First-principles data

Task: estimate the r2SCAN-L result for a V_{Sc} (q = 0) center in Br6MgSc2 [C2/m] (pure-element reservoirs, 27-atom supercell) (remark: doubtful: it includes the strain energy of another functional's geometry).
Answer: formation energy 0.12 eV

Q: What does HSE03 give for Bi substituting for Fe (site 1 of 2) in Fe3O4 [Amm2] (1 in 18)?
A: The net spin moment of the cell is 5 μB and the largest spin moment on one atom is 4.097 μB.

Q: What does LDA give for a Sb_{P} center (site 3 of 3) in AlAs3In5P3 [P1] (1 of 6 replaced) (remark: doubtful: it includes the strain energy of another functional's geometry)?
A: The substitution energy is 0.68 eV.

Q: What does r2SCAN+D3(BJ)-ATM give for K6O2Se [P-31m]?
A: The volume is 31.3 Å³ per atom.